With HSE06 on r2SCAN geometries, we obtain for an In atom (bonded to 6 O at 2.09 to 2.23 Å) in InGaZnO$_4$ (amorphous) (melt-quench model no. 6, without defects) (remark: such values missed their lab check, which had only other elements; a learned potential made the glass) a nuclear quadrupole interaction constant C_Q(¹¹⁵In) of 146 MHz. Calculations on rutile TiO$_2$ with 4 F_O and 1 V_Ti per 16-f.u. cell (space group P1, lowest-energy configuration sampled, fully relaxed at zero pressure, a ≤ b in the parent rutile frame) with PBEsol on r2SCAN+rVV10 geometries (remark: not checked against measurements) yield an average Born effective charge of F along the a axis of -1.73 e, a site-averaged b-axis Born effective charge of fluorine of -1.69 e and a mean Z*$_{cc}$(F) of -1.72 e. With r2SCAN+rVV10, we obtain for a slab model of the monoclinic ZrO$_2$ (110) surface (P21/c, free-standing, 8 cation layers) (after replacement of 1 O with 1 NH per 39 Å² on each of the two surfaces) (remark: not checked against measurements) a γ$_{surf}$ (mean of both faces, relative to the crystal and free NH3 and H2O at 0 K) of 2.21 J m-2, an energy with respect to the bulk monoclinic (P21/c) phase and isolated NH$_3$ and H$_2$O molecules at 0 K of 664.4 meV per cation and an E$_{sub}$ per O replaced by NH (referenced to the clean slab, NH$_3$ consumed, H$_2$O formed, negative if favored) of 1.198 eV. Calculations on gaseous B(OEt)3 (name: triethoxyborane (TEB)) with binary-encounter-Bethe (BEB) theory on Hartree-Fock orbitals with an ωB97M-V threshold (remark: not checked against measurements) yield a total ionization cross section at an incident electron energy of 12 eV of 0.332 Å², a total ionization cross section at an incident electron energy of 15 eV of 1.59 Å², a total ionization cross section at an incident electron energy of 20 eV of 5.76 Å², a total ionization cross section at an incident electron energy of 30 eV of 12.9 Å², a total ionization cross section at an incident electron energy of 50 eV of 19.5 Å² and a total ionization cross section at an incident electron energy of 70 eV of 21.4 Å². With HSE06 on r2SCAN geometries, we obtain for an O vacancy (charge +1; the missing O was bonded to 1 In and 2 Zn; nearest metals Zn at 1.7 Å, Zn at 1.9 Å, In at 2.4 Å, In at 3.4 Å and Zn at 3.6 Å) in non-crystalline In-Zn oxide of metal composition In:Zn = 1:1 (remark: not checked against measurements; a learned potential made the glass; it may ionize in a larger cell; this form is never the stable one in HSE06) a square root of the second central moment of the full EPR spectrum due to In, Ga and H hyperfine interactions of 16.3 mT, an overall ESR hyperfine broadening from In, Ga and H nuclei (standard deviation σ, single dominant nucleus excluded) of 12.6 mT and a spin-density participation ratio normalised to a cell of about 160 atoms of 0.042. Calculations on CH$_3$CH(CH$_3$)OH on the (111) surface of rhodium precovered with 3.0 PF$_3$ species per nm² (lateral cell area: 1.01 nm²) with rev-vdW-DF2 yield a net Bader charge of the adsorbate of 0.11 e, a work function change upon adsorption, ΔΦ of -0.69 eV and a harmonic ν$_{max}$ of the adsorbate of 3523 cm^-1. Calculations on SrHfO$_3$ perovskite ((001) film, -2% epitaxial strain, P21/m phase, pseudocubic a ≤ b, monodomain, at constant strain and T = 0 K) with DFT (LDA) (remark: not checked against measurements) yield an orientationally averaged static dielectric constant of 26.5, a static out-of-plane permittivity of 32.8, a static ε$_r$ (E ∥ a) of 22.5, a static κ along the b axis of 24.3 and a static permittivity ε$_c$ of 32.8. Calculations on a perovskite superlattice with SrTiO$_3$ and SrSnO$_3$ layered parallel to the (111) plane (C2/m symmetry, alternating blocks of 3 and 1 cation planes, mechanically free) with r2SCAN+rVV10 (remark: not checked against measurements) yield an avg. bond distance for Sr of 2.736 Å, a length of the shortest bond to any strontium atom of 2.550 Å, an effective number of neighbours coordinating strontium of 10.9, a maximum Sr displacement from the ideal position of 0.07 Å, an avg. bond distance for Ti of 1.956 Å and a length of the shortest bond to any titanium atom of 1.937 Å. With ωB97X-D3(BJ), we obtain for gaseous ZrCl4(OH2) (name: aquatetrachlorozirconium) a shortest distance from the central zirconium atom to a ligand chlorine atom of 2.323 Å, a max. central atom-ligand distance d(Zr-Cl) of 2.359 Å, a Zr–O separation of 2.372 Å, a smallest Cl–Zr–Cl bond angle of 98 degrees, a widest Cl–Zr–Cl angle of 123 degrees and a smallest angle subtended at zirconium by its chlorine and oxygen neighbours of 78 degrees. Calculations on the reaction CH2C(C)CH* → CHC(C)CH* + H* on Mo(111) with rev-vdW-DF2 (remark: not checked against measurements) yield a reaction energy with each species adsorbed separately of -0.18 eV. With r2SCAN+rVV10, we obtain for a shorted capacitor of wurtzite GaN (0001) between N-ended TaN(111) electrodes (8 cation planes thick, rock-salt TaN strained to fit the film, abrupt single-domain model) (remark: not checked against measurements; an electrode reconstructed) a film-center-to-bulk ratio of out-of-plane polarization of 99 %. With HSE06+D3(BJ)//r2SCAN+rVV10, we obtain for a 6-atom Au cluster on the bare, p(2×2)-reconstructed Si(100) surface with buckled dimers (lowest-energy structure found, unreacted with the surface) (remark: the same calculation in r2SCAN+rVV10 missed its lab check; a larger cell may hold a lower, longer shape; rests on an intact structure that is metastable against reacting with the surface; the program warned about an electronic state) an average binding energy per atom of the supported cluster, free-atom reference (positive = bound) of 3.56 eV and a reaction energy for dissociation into adsorbed fragments of 4 and 2 atoms of 0.91 eV. With r2SCAN+rVV10, we obtain for bis(ethylcyclopentadienyl)ruthenium adsorbed on a full inhibitor layer of aniline (bound by aniline → C6H6N* + ½ H2; 4.5 per nm²), less one molecule per cell, on pristine TiN(100) (slab cell with a surface area of 1.78 nm²) (remark: not checked against measurements; its electronic state is in doubt) a molecular E$_{ads}$, negative for exothermic adsorption of -0.85 eV. Calculations on the reaction O-Ta(NMe2)4* + H2O → O-Ta(NMe2)3(OH)* + HNMe2 (co-reactant's ligand exchange; following O-H* + Ta(NMe2)5 → O-Ta(NMe2)4* + HNMe2; the grafted Ta is bonded to one O of the surface) on α-cristobalite SiO2(101) with 4.9 single silanols per nm² (1.63 nm² cell) with rev-vdW-DF2//r2SCAN+rVV10 (remark: r2SCAN+rVV10 missed its lab check on barriers) yield an energy barrier measured from the adsorbed state of 0.34 eV, an E$_{TS}$ − E(separated reactants) of -0.28 eV, a reverse barrier from the adsorbed products of 1.02 eV and an overall energy barrier including desorption (largest rise from any state to a later one) of 0.92 eV. Calculations on Al(C$_2$H$_5$)Br$_2$ on Al/Sc-terminated Al$_3$Sc(111) with RPBE//rev-vdW-DF2 (remark: the same calculation in rev-vdW-DF2 missed its lab check on binding energies; some starts fell apart, so it may be short-lived) yield a ΔG$_{ads}$ (harmonic approximation, 200 °C, 10 Pa) of 0.44 eV, a ΔG$_{ads}$ (harmonic approximation, 300 °C, 10 Pa) of 0.71 eV and a ΔG$_{ads}$ (harmonic approximation, 400 °C, 10 Pa) of 0.98 eV. With HSE06 on r2SCAN geometries, we obtain for interstitially incorporated Ru in amorphous Si$_3$N$_4$ (charge state 0, averaged over the lowest-energy site in each cell) (remark: not checked against measurements; a learned potential made the glass; the guest binds to a flaw of the glass in some cells) a solution energy with a gas-phase Ru atom as reference of -3.51 eV. With hybrid DFT (HSE06), we obtain for a Si3≡C• dangling bond near the SiO$_2$/4H-SiC polar-face interfaces, model 4 (0.8 Å into the 4H-SiC from interface 2, the C face, (000-1), of 4H-SiC against SiO2, total charge 0, reaction: C• + H2 → C-H + H) (remark: one path at one site in one model; this method missed its lab check) an initial-state energy relative to the isolated neutral dangling bond and gas-phase H$_2$ of 0.70 eV, a saddle-point energy relative to the neutral dangling bond and H$_2$ at infinite separation of 0.80 eV and a ΔE$_{rxn}$ (separated reactants → separated products) of 0.16 eV. Calculations on HfBr4 adsorbed on bare β-Mo2N(001) (coverage 0.69 per nm², intact) with vdW-DF2 (remark: the same calculation in r2SCAN+rVV10 missed its lab check; the surface is metastable, as it has a lower form) yield an adsorption energy (negative if bound) of -2.65 eV. Calculations on the P21/c monoclinic phase of ZrO$_2$ with Ge dopants occupying 6.25% of cation sites (lattice-matched to the polar phase's (001) plane under +2% biaxial strain, own minimum-energy orientation, cation disorder from a single Zr$_{30}$Ge$_2$O$_{64}$ SQS) with DFT (LDA) (remark: not checked against measurements) yield a film energy relative to the polar orthorhombic phase (Pca2_1) film of -63.5 meV per formula unit. With rev-vdW-DF2, we obtain for the reaction H2* → 2 H* on Ru(0001) precovered with 1.3 chd per nm² (1.59 nm² cell, chd: 1,3-cyclohexadiene) (remark: the search may have missed a lower arrangement of the layer) a breaking H–H bond length in the transition state of 1.12 Å, a modulus of the imaginary harmonic frequency of the transition structure on a rigid slab of 668 cm^-1, a net adsorbate charge at the transition state from Bader analysis of -0.14 e and an E$_{ZPE}$(TS) − E$_{ZPE}$(IS) of -0.06 eV. With PBE0-D3(BJ)//ωB97X-D3(BJ), we obtain for gaseous CoOI (name: iodooxocobalt) (remark: not checked against measurements; probably a little low, as the bonds to iodine come out too short) a vertical first electron affinity of 2.70 eV and an anion vertical detachment energy of 2.82 eV. With DD-r2SCAN, we obtain for a Mg dopant on a Hf site complexed with a N dopant on an O site in HfZrO$_4$ in Pc, no. 7 (ordered phase of the alloy, minimum-energy defect configuration at each q) (remark: not checked against measurements) a relaxation volume in charge state +3 with the Fermi level at the valence band maximum of 6.7 Å3, a trace of the relaxation volume tensor for q = +3, E$_F$ at the CBM of 13.2 Å3, a strain derivative of the defect formation energy, dE_f/dε, for biaxial tension in the (001) plane, q = +3, E$_F$ at the VBM of -98 meV/% and a formation energy strain slope, uniaxial tension ∥ [100], q = +3, E$_F$ − E$_{VBM}$ = 0 of -61 meV/%. Calculations on an F atom (bonded to Mo; F-Mo 1.82 Å; one of 2 alike) of intact adsorbed MoF6 on bare monoclinic-phase HfO$_2$ ($\bar{1}$11) substrate (at a coverage of 0.76/nm²) with PBEsol ΔSCF on r2SCAN+rVV10 geometries (remark: its lab check passed, but had no case like this; at best metastable, as a reacted form is lower; less sure, as electrons probably drifted into a level that the hole pulls down) yield an E$_B$(F 1s) (adsorbate-free surface E$_{vac}$ = 0, calibrated to one experimental line) of 690.86 eV. Calculations on the reaction AlH(dmap)* → AlH* + dmap* on Cu(111) (dmap: 1-dimethylamino-2-propoxide) with rev-vdW-DF2 (remark: the saddle has no imaginary mode on a rigid slab; DFT didn't follow the whole path) yield a d$_{TS}$(Al-O), breaking bond of 3.63 Å, a net adsorbate charge at the transition state from Bader analysis of 0.32 e and an E$_{ZPE}$(TS) − E$_{ZPE}$(IS) of -0.08 eV. Calculations on the aqueous conversion of [Ru(C2H5O7P2)(H2O)4] (octahedral, doublet, ligand bound by 2 phosphoryl O, protonated at alcohol O and phosphoryl O) to [Ru(C2H5O7P2)(H2O)4] (octahedral, doublet, ligand bound by 1 alcohol O and 1 phosphoryl O, protonated at phosphoryl O ×2) (ligand, in any protonation state: 1-hydroxyethane-1,1-diphosphonate) with r2SCAN-D4/SMD//B3LYP-D4 with no outer waters (remark: not checked against measurements) yield a change in standard Gibbs free energy at 25 °C of -8.3 kJ/mol. With r2SCAN+rVV10, we obtain for the (10$\bar{1}$0)-plane 180° domain wall of wz-GaN (zigzag inversion domain wall, IDB* model) (remark: this method missed its lab check) an interfacial expansion normal to the DW of 5 pm. With transition-state theory on HSE06-D3(BJ)//r2SCAN+rVV10, we obtain for the reaction C4H12NOSi* + H* → C4H13NOSi at a full inhibitor layer of bis(dimethylamino)dimethylsilane (bound by SiMe2(NMe2)2 + H* → SiC4H12N* + C2H7N; 2.0 per nm²) on amorphous TiO$_2$ with 4.1×10¹⁴ OH/cm² (slab cell with a surface area of 1.46 nm²) (remark: r2SCAN+rVV10 missed its lab check on layers' densities and losses; a higher saddle may lie on the way; one patch of a glass that a learned potential made; the loss may only thin the layer) a log10 of the site-normalised net rate (s⁻¹) at 150 °C, parallel reactions not considered of 1.6, a log10 of the site-normalised net rate (s⁻¹) at 250 °C, parallel reactions not considered of 4.5, a log10 of the site-normalised net rate (s⁻¹) at 350 °C, parallel reactions not considered of 5.8 and a log10 of the site-normalised net rate (s⁻¹) at 450 °C, parallel reactions not considered of 6.6. Calculations on an In atom (bonded to 5 O; 3.74 Å from the defect) at interstitial H (charge -1; as a hydroxyl; nearest metals Zn at 2.5 Å, In at 2.5 Å, In at 2.5 Å, In at 2.7 Å and Zn at 2.9 Å) in In-Ga-Zn oxide (amorphous, 4:2:3 metal atomic ratio) with DFT (r2SCAN) (remark: not checked against measurements; a learned potential made the glass; it may ionize in a larger cell; metals trap two of the electrons, and in HSE06 such forms are almost never as stable as charge +1; without the cell's charged background, about 0.2 eV higher per unit of positive charge; with the core hole its sign may differ) yield an In 1s BE shift (initial state only) vs. mean In BE of the defect-free film of 0.12 eV and an initial-state ΔBE(In 1s) vs. the same atom without the defect of -0.01 eV. With B2GP-PLYP-D3(BJ)//ωB97X-D3(BJ), we obtain for gaseous SnCl(NH2) (name: amidochlorotin) (remark: not checked against measurements) a first vertical ionization energy of 9.70 eV, an adiabatic ionisation energy of 9.01 eV, a vertical first electron affinity of 0.41 eV, an EA_ad of 0.80 eV and an anion vertical detachment energy of 1.38 eV. With DFT (r2SCAN), we obtain for an In atom (neighbours O at 2.09, 2.11, 2.16, 2.20 and 2.25 Å; nearest metal In at 3.20 Å; 3.62 Å from the defect) at an O vacancy holding one H (charge 0; as H on metal; the missing O was bonded to 3 In; nearest metals In at 2.0 Å, In at 2.0 Å, In at 2.7 Å, In at 3.4 Å and In at 3.5 Å) in non-crystalline In-Zn oxide of metal composition In:Zn = 2:1 (remark: not checked against measurements; a learned potential made the glass; it may ionize in a larger cell; this method's Ga and In couplings were 30 to 70% too small in two measured radicals; the isotropic part lacks core polarization; this form is never the stable one in HSE06) an isotropic hyperfine constant A$_{iso}$ of ¹¹⁵In of 57.8 MHz, a ¹¹⁵In hyperfine interaction along the principal axis of weakest coupling of 56.0 MHz, a ¹¹⁵In hyperfine coupling tensor principal component (intermediate in magnitude) of 56.4 MHz and an A$_{max}$(¹¹⁵In) (hyperfine principal value of largest magnitude) of 61.0 MHz. With r2SCAN+rVV10, we obtain for MeOH adsorbed on bare NiAl(110) (coverage 1.08 per nm², intact) a shortest O(adsorbate)-Al(surface) bond length of 2.00 Å, a largest change in carbon-oxygen bond length on adsorption of 0.030 Å, a largest change in oxygen-hydrogen bond length on adsorption of 0.012 Å and a largest change in carbon-hydrogen bond length on adsorption of -0.008 Å. Calculations on randomly distributed H interstitials in RhAl in Pm$\bar{3}$m, no. 221 (11.8 defects per 100 lattice sites) with LDA on PBEsol geometries yield a density of states at the Fermi level of 0.37 states/(eV atom).